First-principles data

According to rev-vdW-DF2, Si2* → 2 Si* on the Al-terminated (100) surface of RuAl has a length of the breaking Si-Si bond at the TS of 4.39 Å, a magnitude of the TS imaginary frequency with the slab atoms held fixed of 61 1/cm, a net Bader charge of the adsorbate at the transition state of -2.50 e and an E_ZPE(TS) − E_ZPE(IS) of 0.00 eV.